DFT results

Calculations on the band of the torsion of CH3 bonded to N (mixed with the skeletal bend at Hf bonded to three N and two O; skeletal bend at N bonded to two C and Hf; one mode per cell) at the reacting site after the step O-H* + HfCp(NMe2)3 → O-Hf(NMe2)3* + CpH on (101)-oriented alpha-cristobalite SiO2 with 4.9 Q3 Si-OH surface sites per nm² (1.6 nm² cell) with r2SCAN+rVV10 (remark: not checked against measurements; the product may have lower forms; less sure, as it couples to atoms that were held) yield an absolute IR intensity A per cell (E-field perpendicular to the surface) of 5.2 km/mol.